DFT results

[HSE] (100)-oriented cubic HfMg6S8 surface in Fm-3m, outermost layer Mg2HfS4, subsurface Mg4S4, from the bulk band edges: ionization energy = 6.17 eV